Calculations on In5Ga2As7 (space group I-4m2) with LDA (remark: doubtful: it includes the strain energy of another functional's geometry) yield an enthalpy of formation of -0.21 eV/atom.
Calculations on HfTaIr2 (space group Pm) with GGA-PBEsol yield an enthalpy of formation of -0.71 eV/atom.
With GGA-PBEsol, we obtain for Zr8LiPdAg2 (space group I4/mmm) an enthalpy of formation of -0.16 eV/atom.
Calculations on Mg2Y2Cu2As3P (space group Cm) with MACE-MPA-0 (machine-learned potential) yield an enthalpy of formation of -0.83 eV/atom.
Calculations on HfMoCu (space group P4/nmm) with PET-MAD-S 1.6 (machine-learned potential) yield an enthalpy of formation of -0.16 eV/atom.
Calculations on Nb2TiSnS8 (space group P-1) with rev-vdW-DF2 yield an enthalpy of formation of -1.02 eV/atom.
With HSE, we obtain for Au2CuAl (space group P4/mmm) (remark: doubtful: it includes the strain energy of another functional's geometry) an enthalpy of formation of -0.28 eV/atom.
Calculations on AuB (space group P-3m1) with HSE (remark: doubtful: it includes the strain energy of another functional's geometry) yield an enthalpy of formation of 0.54 eV/atom.
Calculations on Al3P2As (space group Pmm2) with r²SCAN yield an enthalpy of formation of -0.70 eV/atom.
With PET-MAD-S 1.6 (machine-learned potential), we obtain for Cs2PtF4Cl2 (space group I4/mmm) an enthalpy of formation of -2.12 eV/atom.
With PET-OMat-S (machine-learned potential), we obtain for Sc6Bi3SbTe2 (space group C2) an enthalpy of formation of -0.86 eV/atom.
Calculations on CsRbAu2Cl2F4 (space group Cm) with rev-vdW-DF2 yield an enthalpy of formation of -1.58 eV/atom.
Calculations on K2GeSeTe (space group P21/m) with LDA yield an enthalpy of formation of -0.77 eV/atom.
With TM, we obtain for HfSn3O8 (space group Pmmm) (remark: doubtful: it includes the strain energy of another functional's geometry) an enthalpy of formation of -2.29 eV/atom.
Calculations on TiWC (space group P31m) with GGA-PBEsol yield an enthalpy of formation of -0.54 eV/atom.
Calculations on MgMoAu2 (space group P4/mmm) with GGA-PBEsol yield an enthalpy of formation of -0.11 eV/atom.
With GGA-PBEsol, we obtain for YPd2ZnGa2 (space group P-3m1) an enthalpy of formation of -0.70 eV/atom.
Calculations on Ca2Sn4SeS5 (space group Cmmm) with GGA-PBEsol yield an enthalpy of formation of -1.02 eV/atom.
With LDA, we obtain for Si2GeS6 (space group Fdd2) (remark: doubtful: it includes the strain energy of another functional's geometry) an enthalpy of formation of -0.61 eV/atom.
With r²SCAN+D3(BJ), we obtain for Cu3AgBr4 (space group P-43m) (remark: doubtful: it includes the strain energy of another functional's geometry) an enthalpy of formation of -0.43 eV/atom.
Calculations on CsLiHgSe2 (space group I-4m2) with HSE yield an enthalpy of formation of -1.02 eV/atom.
Calculations on TiZr5C3 (space group R3) with GGA-PBEsol yield an enthalpy of formation of -0.63 eV/atom.
With GGA-PBEsol, we obtain for AuAgCuZn (space group F-43m) an enthalpy of formation of -0.10 eV/atom.
With GGA-PBEsol, we obtain for Na2Ga2TeSe3 (space group C2) an enthalpy of formation of -0.75 eV/atom.
With SOGGA11, we obtain for HgPb2I2Cl2 (space group Cm) (remark: doubtful: it includes the strain energy of another functional's geometry) an enthalpy of formation of -0.60 eV/atom.
With MS-PBEl, we obtain for FeAsS4 (space group C2/m) (remark: not the ground state; doubtful: it includes the strain energy of another functional's geometry) an enthalpy of formation of -0.16 eV/atom.
With GGA-PBEsol, we obtain for YScIn2N4 (space group C2/m) an enthalpy of formation of -0.87 eV/atom.
With r²SCAN, we obtain for CsVBr6 (space group C2/m) an enthalpy of formation of -1.22 eV/atom.
With GGA-PBEsol, we obtain for Ca2MgIn3Zn6 (space group I4mm) an enthalpy of formation of -0.08 eV/atom.
With SCAN+rVV10, we obtain for RhZnSn (space group F-43m) an enthalpy of formation of -0.32 eV/atom.
With vdW-DF3-opt1, we obtain for CsMg4As3 (space group P4/mmm) an enthalpy of formation of -0.73 eV/atom.
Calculations on Li5AgCu4 (space group Cmmm) with GGA-PBEsol yield an enthalpy of formation of -0.03 eV/atom.